Simulation summary

formula & space group & case & experimental value & method & result \\
\hline
orthorhombic PtGe$_4$ & No. 68 & - & - & r2SCAN & density 9.07 g/cm³; energy above competing phases 161 meV/atom; cohesive energy 4.27 eV/atom; states at Fermi level 0.16 per eV per atom \\
orthorhombic Pd$_{30}$Zn$_4$As & No. 38 & - & - & r2SCAN & density 11.21 g/cm³; energy above competing phases 41 meV/atom; cohesive energy 3.94 eV/atom; states at Fermi level 1.04 per eV per atom \\
orthorhombic Li$_2$HgS$_2$ & No. 33 & - & - & r2SCAN+rVV10 & density 4.78 g/cm³; energy above competing phases 71 meV/atom; cohesive energy 2.96 eV/atom \\
Ge2SeS & R3m & - & - & r2SCAN+rVV10 & density 4.74 g/cm³; energy above competing phases 22 meV/atom; cohesive energy 3.72 eV/atom \\
trigonal La$_2$Ti$_3$O$_9$ & No. 165 & - & - & r2SCAN & density 5.38 g/cm³; energy above competing phases 44 meV/atom; cohesive energy 6.92 eV/atom \\
orthorhombic Ta$_{13}$W$_6$Pb & No. 63 & - & - & r2SCAN+rVV10 & density 17.13 g/cm³; energy above competing phases 39 meV/atom; cohesive energy 8.13 eV/atom; states at Fermi level 0.88 per eV per atom \\
tetragonal NbSiP & No. 129 & - & - & r2SCAN & density 5.54 g/cm³; energy above competing phases 16 meV/atom; cohesive energy 5.55 eV/atom; states at Fermi level 0.23 per eV per atom \\
monoclinic magnesium tetraboride & No. 12 & - & MgB4 (Pnma): density = 2.495 g/cm³ (pycnometry) & r2SCAN+rVV10 & density 2.53 g/cm³; energy above competing phases 15 meV/atom; cohesive energy 5.56 eV/atom; states at Fermi level 0.02 per eV per atom \\
tetragonal Ag$_3$SbSe$_4$ & No. 121 & - & - & r2SCAN+rVV10 & density 5.82 g/cm³; energy above competing phases 52 meV/atom; cohesive energy 3.01 eV/atom; states at Fermi level 0.00 per eV per atom \\
Nb31VGe15B & Cm & - & - & r2SCAN & density 8.27 g/cm³; cohesive energy 6.08 eV/atom; states at Fermi level 0.361 per eV per atom \\
trigonal Ge$_4$Te$_3$Se$_4$ & No. 147 & - & - & r2SCAN+rVV10 & density 5.36 g/cm³; energy above competing phases 73 meV/atom; cohesive energy 3.26 eV/atom \\
triclinic Si(HPO$_4$)$_2$ & No. 1 & - & - & r2SCAN+rVV10 & density 2.66 g/cm³; energy above competing phases -7 meV/atom; cohesive energy 5.26 eV/atom \\
hexagonal AcPtSn & No. 189 & - & - & r2SCAN & density 11.62 g/cm³; energy above competing phases -31 meV/atom; cohesive energy 5.24 eV/atom; states at Fermi level 0.28 per eV per atom \\
rhombohedral WP$_8$O$_{12}$ & No. 166 & - & - & r2SCAN & density 3.45 g/cm³; energy above competing phases 75 meV/atom; cohesive energy 4.98 eV/atom \\
KAlAs2S5 & P1 & - & - & r2SCAN & density 2.69 g/cm³; energy above competing phases 9 meV/atom; cohesive energy 3.54 eV/atom \\
trigonal lithium monoarsenide & No. 154 & - & LiAs (monoclinic, P21/c): density = 3.77 g/cm³ (X-ray) & r2SCAN & density 3.74 g/cm³; energy above competing phases 77 meV/atom; cohesive energy 2.72 eV/atom; states at Fermi level 0.00 per eV per atom \\
Mg2Rh2PtBi & P4/nmm & - & - & r2SCAN & density 9.72 g/cm³; energy above competing phases 150 meV/atom; cohesive energy 4.12 eV/atom; states at Fermi level 0.39 per eV per atom \\
monoclinic Gd$_3$Be$_2$AlO$_8$ & No. 14 & - & - & r2SCAN & density 7.23 g/cm³; energy above competing phases 73 meV/atom; cohesive energy 6.67 eV/atom \\
ZnV3O8 & Iba2 & - & - & r2SCAN+U & density 3.89 g/cm³; energy above competing phases -1 meV/atom \\
rhombohedral ScNbCN & No. 160 & - & - & r2SCAN & density 6.00 g/cm³; energy above competing phases 137 meV/atom; cohesive energy 6.98 eV/atom; states at Fermi level 0.34 per eV per atom \\
cubic Pb$_2$Zr$_2$O$_7$ & No. 227 & - & - & r2SCAN & density 7.63 g/cm³; energy above competing phases 183 meV/atom; cohesive energy 5.69 eV/atom; states at Fermi level 0.22 per eV per atom \\
hexagonal Ti$_3$O & No. 180 & - & - & r2SCAN & density 4.87 g/cm³; energy above competing phases 38 meV/atom; cohesive energy 5.72 eV/atom; states at Fermi level 0.70 per eV per atom \\
Li8Cu7In16S32 & P-4 & no spin & - & r2SCAN & density 3.99 g/cm³; cohesive energy 3.61 eV/atom; states at Fermi level 0.28 per eV per atom \\
hexagonal Mg$_2$TeSe & No. 194 & - & - & r2SCAN+rVV10 & density 4.58 g/cm³; cohesive energy 3.41 eV/atom \\
orthorhombic MoB$_2$O$_6$ & No. 62 & - & - & r2SCAN & density 3.16 g/cm³; cohesive energy 6.19 eV/atom \\
monoclinic Ca$_3$Al$_2$P$_4$ & No. 15 & - & density = 2.474 g/cm³ (monoclinic, 200 K, calculated from X-ray cell) & r2SCAN & density 2.47 g/cm³; energy above competing phases -35 meV/atom; cohesive energy 4.19 eV/atom \\
Na2Li2Ru7Ga2Al6 & I4/mmm & - & - & r2SCAN+rVV10 & density 6.08 g/cm³; energy above competing phases 40 meV/atom; cohesive energy 4.75 eV/atom; states at Fermi level 0.62 per eV per atom \\
In2Te5 & I4/m & - & - & r2SCAN+rVV10 & density 5.95 g/cm³; energy above competing phases -10 meV/atom; cohesive energy 2.83 eV/atom \\
triclinic Mg$_7$PtV$_{16}$O$_{48}$ & No. 2 & - & - & r2SCAN & density 3.95 g/cm³; energy above competing phases 21 meV/atom; cohesive energy 5.75 eV/atom \\
orthorhombic Ni$_2$HfRe$_3$O$_{12}$ & No. 65 & - & - & r2SCAN & density 8.77 g/cm³; energy above competing phases 81 meV/atom; cohesive energy 5.90 eV/atom; states at Fermi level 0.30 per eV per atom \\
monoclinic Li$_4$Ca$_2$MgSi$_2$N$_6$ & No. 12 & - & - & r2SCAN & density 2.82 g/cm³; energy above competing phases -12 meV/atom; cohesive energy 4.49 eV/atom \\
tetragonal SrZr$_2$NbTe$_2$ & No. 123 & - & - & r2SCAN+rVV10 & density 7.04 g/cm³; energy above competing phases 247 meV/atom; cohesive energy 5.07 eV/atom; states at Fermi level 0.69 per eV per atom \\